Simulation summary

Formula	Symmetry	Method	Result
Nb-Pt compound Nb₅Pt	Cmmm	PBEsol	minimum optical phonon frequency ω_min at the Γ point (imaginary modes negative) 95.14 cm-1
InGa₃P₃As	Cm	TASK	theoretical band-gap energy 1.98 eV